Calculated properties

compound, case, functional, remark, result
third intermediate in the aqueous cleavage of the Si-N bond of Si(NH2)3-NHSi(OH)3 (a cluster model of silicon nitride) by HF, "3 further explicit waters, etchant at 1 mol/L, associative path; at this point: adduct", ωB97M-V/SMD//B3LYP-D4, -, Si-N Wiberg bond order (bond to the leaving group) 0.34; intrinsic atomic orbital charge on the central Si 1.78 e; intrinsic atomic orbital charge on the leaving N -0.98 e; Si-F Wiberg bond order (new bond) 0.50
"first transition state in the aqueous cleavage of the Si-N bond of Si(OH)-NH at a corner of the cage Si4(NH)6, whose other corners bear H (a cluster model of silicon nitride) by water (helped by H3PO4)", "3 further explicit waters, etchant at 1 mol/L, associative path; at this point: Si-O forms", ωB97M-V/SMD//B3LYP-D4, -, Si-N Wiberg bond order (bond to the leaving group) 0.74; intrinsic atomic orbital charge on the central Si 1.77 e; intrinsic atomic orbital charge on the leaving N -1.18 e; Si-O Wiberg bond order (forming bond) 0.13
fourth transition state in the aqueous cleavage of the Si-N bond of Si(NH2)3-NHSi(OH)3 (a cluster model of silicon nitride) by water (helped by H3PO4), "3 further explicit waters, etchant at 1 mol/L, associative path; at this point: Si-O forms", ωB97M-V/SMD//B3LYP-D4, -, Si-N Wiberg bond order (bond to the leaving group) 0.79; intrinsic atomic orbital charge on the central Si 1.77 e; intrinsic atomic orbital charge on the leaving N -1.22 e; Si-O Wiberg bond order (forming bond) 0.05
third transition state in the aqueous cleavage of the Si-N bond of Si(NHSiH3)2(NH2)-NHSiH3 (a cluster model of silicon nitride) by F⁻, "3 further explicit waters, etchant at 1 mol/L, associative path; at this point: Si-N breaks", ωB97M-V/SMD//B3LYP-D4, -, Si-N Wiberg bond order (bond to the leaving group) 0.16; intrinsic atomic orbital charge on the central Si 1.80 e; intrinsic atomic orbital charge on the leaving N -1.00 e
fourth intermediate in the aqueous cleavage of the Si-N bond of Si(NH2)2(OH)-NHSiH3 (a cluster model of silicon nitride) by HF, "3 further explicit waters, etchant at 1 mol/L, associative path; at this point: adduct", ωB97M-V/SMD//B3LYP-D4, -, Si-N Wiberg bond order (bond to the leaving group) 0.64; intrinsic atomic orbital charge on the central Si 1.80 e; intrinsic atomic orbital charge on the leaving N -1.20 e; Si-F Wiberg bond order (new bond) 0.48
second transition state in the aqueous cleavage of the Si-N bond of Si(NH2)3-NHSiH3 (a cluster model of silicon nitride) by acetic acid, "3 further explicit waters, etchant at 1 mol/L, associative path; at this point: 2 H transfers", ωB97M-V/SMD//B3LYP-D4, -, Si-N Wiberg bond order (bond to the leaving group) 0.66; intrinsic atomic orbital charge on the central Si 1.72 e; intrinsic atomic orbital charge on the leaving N -1.19 e
fifth transition state in the aqueous cleavage of the Si-N bond of Si(NH2)2F-NHSiH3 (a cluster model of silicon nitride) by HF, "4 further explicit waters, etchant at 1 mol/L, associative path; at this point: H transfer", ωB97M-V/SMD//B3LYP-D4, a structure keeps a stray imaginary mode; the vibrations don't confirm a saddle, Si-N Wiberg bond order (bond to the leaving group) 0.42; intrinsic atomic orbital charge on the central Si 1.84 e; intrinsic atomic orbital charge on the leaving N -0.94 e
the fourth intermediate in the aqueous cleavage of the Si-N bond of Si(NH2)2F-NHSiH3 (a cluster model of silicon nitride) by H3PO4, "3 further explicit waters, etchant at 1 mol/L, associative path; at this point: adduct", ωB97M-V/SMD//B3LYP-D4, -, Si-N Wiberg bond order (bond to the leaving group) 0.46; intrinsic atomic orbital charge on the central Si 1.81 e; intrinsic atomic orbital charge on the leaving N -0.93 e
silicon nitride cluster model Si(NH₂)(OH)₂-NH₂ in the second intermediate state of its Si–N bond-breaking reaction with aqueous OH⁻, "3 further explicit waters, etchant at 1 mol/L, associative path; at this point: adduct", ωB97M-V/SMD//B3LYP-D4, -, Si-N Wiberg bond order (bond to the leaving group) 0.80; intrinsic atomic orbital charge on the central Si 1.80 e; intrinsic atomic orbital charge on the leaving N -1.05 e
fourth transition state in the aqueous cleavage of the Si-N bond of SiF3-NHSiH3 (a cluster model of silicon nitride) by F⁻ with NH4⁺, "3 further explicit waters, etchant at 1 mol/L, its parts already together, associative path; at this point: 2 H transfers", ωB97M-V/SMD//B3LYP-D4, -, Si-N Wiberg bond order (bond to the leaving group) 0.41; intrinsic atomic orbital charge on the central Si 1.97 e; intrinsic atomic orbital charge on the leaving N -0.94 e
seventh transition state in the aqueous cleavage of the Si-N bond of Si(NH2)2(OH)-NHSiH3 (a cluster model of silicon nitride) by acetic acid, "3 further explicit waters, etchant at 1 mol/L, associative path; at this point: Si-N breaks", ωB97M-V/SMD//B3LYP-D4, -, Si-N Wiberg bond order (bond to the leaving group) 0.18; intrinsic atomic orbital charge on the central Si 1.78 e; intrinsic atomic orbital charge on the leaving N -0.97 e
fifth intermediate in the aqueous cleavage of the Si-N bond of Si(NH2)3-N(SiH3)2 (a cluster model of silicon nitride) by water (helped by H3PO4), "3 further explicit waters, etchant at 1 mol/L, associative path; at this point: adduct", ωB97M-V/SMD//B3LYP-D4, -, Si-N Wiberg bond order (bond to the leaving group) 0.45; intrinsic atomic orbital charge on the central Si 1.72 e; intrinsic atomic orbital charge on the leaving N -1.10 e
fifth transition state in the aqueous cleavage of the Si-N bond of Si(NH2)2(OH)-NHSiH3 (a cluster model of silicon nitride) by H2F3⁻, "3 further explicit waters, etchant at 1 mol/L, associative path; at this point: H transfer", ωB97M-V/SMD//B3LYP-D4, -, Si-N Wiberg bond order (bond to the leaving group) 0.43; intrinsic atomic orbital charge on the central Si 1.84 e; intrinsic atomic orbital charge on the leaving N -0.94 e
fourth transition state in the aqueous cleavage of the Si-N bond of Si(NH2)2(OH)-N(SiH3)2 (a cluster model of silicon nitride) by acid hydrolysis with H3O⁺, "3 further explicit waters, etchant at 1 mol/L, associative path; at this point: 3 H transfers", ωB97M-V/SMD//B3LYP-D4, -, Si-N Wiberg bond order (bond to the leaving group) 0.54; intrinsic atomic orbital charge on the central Si 1.75 e; intrinsic atomic orbital charge on the leaving N -1.28 e
TS3 for Si–N bond cleavage in Si(NH₂)₃-N(CH₃)₂ (SiCN cluster model) by aqueous OH⁻, "3 further explicit waters, etchant at 1 mol/L, associative path; at this point: Si-N breaks", ωB97M-V/SMD//B3LYP-D4, -, Si-N Wiberg bond order (bond to the leaving group) 0.18; intrinsic atomic orbital charge on the central Si 1.75 e; intrinsic atomic orbital charge on the leaving N -0.51 e
fourth intermediate in the aqueous cleavage of the Si-N bond of Si(NH2)3-NHSi(OH)3 (a cluster model of silicon nitride) by OH⁻, "3 further explicit waters, etchant at 1 mol/L, associative path; at this point: adduct", ωB97M-V/SMD//B3LYP-D4, -, Si-N Wiberg bond order (bond to the leaving group) 0.41; intrinsic atomic orbital charge on the central Si 1.71 e; intrinsic atomic orbital charge on the leaving N -0.95 e; Si-O Wiberg bond order (new bond) 0.88